Simulation summary

rev-vdW-DF2 predicts that Ta2PdS6 (C2/m) has a DOS within ~0.4 eV of E_F of 0.129 states/eV per atom.
DFT-PBEsol predicts that a Mn(Hf) center in hexagonal HfB2 (1 of 8 replaced) has a DOS within ~0.4 eV of E_F of 0.149 states/eV per atom, a total magnetic moment per cell of 3.201 Bohr magnetons and a largest atomic spin magnetic moment of 2.956 Bohr magnetons.
HSE12s predicts that a neutral V vacancy in VMoC (P3m1) (27-atom cell) has a DOS within ~0.4 eV of E_F of 0.447 states/eV per atom.
DFT-r2SCAN gives Pd2Au5Zn (Pbam) a DOS within ~0.4 eV of E_F of 0.262 states/eV per atom.
DFT-r2SCAN gives ScNi4Pt intermetallic (Cmmm, no. 65) (remark: doubtful: a missing or small moment may come from starting with too little spin, or none) a DOS within ~0.4 eV of E_F of 1.050 states/eV per atom.
r²SCAN+D3(BJ) gives O substituting for S (next to 1 Cd and 3 Mo) in Mo6CdS8 (R-3) (1 in 16) a DOS within ~0.4 eV of E_F of 0.525 states/eV per atom.
OFR2 gives a B(i)^0 center in Y2TaPd9 intermetallic (P4/mmm, no. 123) (24-atom supercell) a DOS within ~0.4 eV of E_F of 0.555 states/eV per atom.
optB88-vdW predicts that Co6Ge2Si (P-62m, no. 189) has a DOS within ~0.4 eV of E_F of 1.307 states/eV per atom, a spin polarization near E_F of -53.47 % and a largest atomic spin magnetic moment of 0.944 Bohr magnetons.
N12 gives an Au(i)^0 center in AuCu2Sn3 intermetallic (P-3m1, no. 164) (36-atom supercell) a DOS within ~0.4 eV of E_F of 0.319 states/eV per atom.
N12 predicts that Co substituting for Ni (site 2 of 3) in PdNi6 (I4/mmm) (1 in 30) has a DOS within ~0.4 eV of E_F of 1.517 states/eV per atom, a spin polarization near E_F of -59.73 %, a total magnetic moment per cell of 19.35 Bohr magnetons and a largest atomic spin magnetic moment of 1.723 Bohr magnetons.
DFT-HSE06 predicts that a neutral Al-on-Co antisite in Co2AlGe (Fm-3m) (32-atom cell) has a DOS within ~0.4 eV of E_F of 0.172 states/eV per atom, a spin polarization near E_F of 7.13 % and a largest atomic spin magnetic moment of 1.223 Bohr magnetons.
HSE12s gives Sr2Cu2SiGe3 (Pm, no. 6) a DOS within ~0.4 eV of E_F of 0.265 states/eV per atom.
rev-vdW-DF2 gives SnZn2HgS4 (P-42m) a DOS within ~0.4 eV of E_F of 0.110 states/eV per atom.
DFT-PBEsol gives ZrTi3V8 (P3m1) a DOS within ~0.4 eV of E_F of 1.698 states/eV per atom.
r²SCAN-L gives a Si(Al) center (next to 8 Ag and 4 Al) in Ag5Al3 intermetallic (P-4m2, no. 115) (1 of 12 replaced) a DOS within ~0.4 eV of E_F of 0.294 states/eV per atom.
r²SCAN+D3(BJ)+SOC predicts that lanthanum yttrium bismuth antimonide (La2Y2BiSb) (Imma, no. 74) has a DOS within ~0.4 eV of E_F of 0.895 states/eV per atom and an alloy formation enthalpy from the P4/nmm parent compounds LaYBi and LaYSb of 1.731 meV/atom.
r²SCAN+SOC predicts that an In(Zn) center in HfCu4Zn4 intermetallic (I4/mmm, no. 139) (1 of 12 replaced) has a DOS within ~0.4 eV of E_F of 0.308 states/eV per atom.
DFT-PBEsol gives a Va(Pt)^0 center (site 1 of 4) in Mg2Pt9Ga intermetallic (P4/mmm, no. 123) (24-atom supercell) a DOS within ~0.4 eV of E_F of 0.746 states/eV per atom.
MS1 predicts that a Va(Mo)^0 center in V5Mo intermetallic (P-3m1, no. 164) (36-atom supercell) has a DOS within ~0.4 eV of E_F of 1.426 states/eV per atom.
EV93 gives molybdenum ruthenium germanide (MoRu3Ge4) (R3, no. 146) a DOS within ~0.4 eV of E_F of 0.637 states/eV per atom.
DFT-HSE06 predicts that Au substituting for Pd in B2 PdAl (Pm-3m) (1 in 16) has a DOS within ~0.4 eV of E_F of 0.278 states/eV per atom.
r²SCAN+SOC predicts that palladium nickel telluride (Pd2NiTe6) (P-31m, no. 162) has a DOS within ~0.4 eV of E_F of 0.479 states/eV per atom.
optPBE-vdW predicts that HfTi3Al2 (P-3m1) has a DOS within ~0.4 eV of E_F of 1.023 states/eV per atom.
r²SCAN+rVV10 gives a Va(Nb)^0 center in tantalum niobium molybdenum silicide (TaNb2Mo2Si10) (Fmmm, no. 69) (45-atom supercell) a DOS within ~0.4 eV of E_F of 0.323 states/eV per atom.
DFT-r2SCAN predicts that a Zn(Al) center in Ti5Al2C3 MAX phase (1 of 8 replaced) has a DOS within ~0.4 eV of E_F of 0.355 states/eV per atom.
HSEsol predicts that a Cr(Mo) center in molybdenum nickel phosphide (MoNiP) (Pnma, no. 62) (1 of 8 replaced) has a DOS within ~0.4 eV of E_F of 0.410 states/eV per atom, a spin polarization near E_F of 8.64 %, a total magnetic moment per cell of 5.445 Bohr magnetons and a largest atomic spin magnetic moment of 3.352 Bohr magnetons.
BEEF-vdW gives La6As3BiSb2 (C2/m, no. 12) a DOS within ~0.4 eV of E_F of 0.181 states/eV per atom.
DFT-r2SCAN gives a neutral Al-on-Pt antisite in Ca2PtAl3 (P63/mmc) (36-atom cell) a DOS within ~0.4 eV of E_F of 0.323 states/eV per atom.
DFT-PBEsol gives a Mg(Ca) center in pyrochlore Ca2Ru2O7 (1 of 8 replaced) a DOS within ~0.4 eV of E_F of 0.579 states/eV per atom.
HISS predicts that a Ta(Hf) center (site 3 of 3) in hafnium titanium carbide (Hf5Ti2C7) (P-1, no. 2) (1 of 10 replaced) has a DOS within ~0.4 eV of E_F of 0.097 states/eV per atom.
DFT-PBEsol gives Al substituting for Si (site 3 of 3) in La2MnIr3Si4 (C222) (1 in 12) a DOS within ~0.4 eV of E_F of 0.689 states/eV per atom, a spin polarization near E_F of -13.27 %, a total magnetic moment per cell of 6.892 Bohr magnetons and a largest atomic spin magnetic moment of 2.406 Bohr magnetons.
BLYP predicts that Mg7Y3Ru (P63/mmc) has a DOS within ~0.4 eV of E_F of 0.667 states/eV per atom.